[ωB97X-D3(BJ)] gaseous B(SH)3⁺, doublet, cation of: tris(sulfanyl)borane: shortest center-to-ligand B-S distance = 1.733 Å, maximum centre-to-ligand B–S distance = 1.846 Å, min ∠S-B-S = 99 deg, widest S–B–S angle = 132 deg
[ωB97X-D3(BJ)] gaseous B(SMe)3⁻, doublet, anion of: tris(methanethiolato)borane (remark: the ion is at best metastable): shortest center-to-ligand B-S distance = 1.858 Å, maximum centre-to-ligand B–S distance = 1.872 Å, min ∠S-B-S = 115 deg, widest S–B–S angle = 118 deg